Simulation summary

formula  symmetry  case  functional  remark  surface energy [J/m2]
ScZr8  P6/mmm  (10-10) surface, 14.9 Å film  hybrid DFT (HSE06)  doubtful: it includes the strain energy of another functional's geometry  2.1
Mn  P63/mmc  (0001) surface, 9.9 Å film  MEAM (force field)  -  1.3
LaAu3Al3(0 1 0) surface  Pmmn, No. 59  10.6 Å film  PET-OMat-S (machine-learned potential)  -  1.1
Ba3Ga2Ge2  Immm  (010) surface, 12.4 Å film  r2SCAN+SOC  doubtful: it includes the strain energy of another functional's geometry  0.9
VO(0 0 1) surface  P4/nmm, No. 129  8.9 Å film  mBEEF  doubtful  0.2
CdAs2(0 0 1) surface  P4_12_12, No. 92  20.6 Å film  WC  doubtful: it includes the strain energy of another functional's geometry  0.3
LaRuNiGa2(1 0 0) surface  P4/nmm, No. 129  8.7 Å film  hybrid DFT (HSE06)  doubtful: it includes the strain energy of another functional's geometry  1.4
CsRb2MgBr5  Immm  (100) surface, 10.5 Å film  hybrid DFT (HSE06)  -  0.1
Hg2SiTe4(1 0 1) surface  I-42m, No. 121  16.7 Å film  r2SCAN+rVV10+SOC  doubtful: it includes the strain energy of another functional's geometry  0.3
Ca3Pd4Sn2  C2/m  (010) surface, 4.5 Å film  r2SCAN+SOC  doubtful: it includes the strain energy of another functional's geometry  0.9
MoIr8(1 0 0) surface  I4/mmm, No. 139  16.3 Å film  SG4  doubtful: it includes the strain energy of another functional's geometry  3.5
cubic Zr2C  Fd-3m  (001) surface, 4.7 Å film  DFT (r2SCAN)  -  1.8
Au4Sn2Bi3(0 0 1) surface  C2/m, No. 12  8.1 Å film  r2SCAN+SOC  doubtful: it includes the strain energy of another functional's geometry  0.3
Ti3InS6(11-20) surface  R-3, No. 148  8.7 Å film  DFT (r2SCAN)  -  0.4
SrMg5Pd2(0 1 0) surface  Immm, No. 71  4.1 Å film  SevenNet-0 (machine-learned potential)  -  0.6
Ti4Ga5Sn  P4/m  (110) surface, 9.0 Å film  MACE-MPA-0 (machine-learned potential)  -  1.7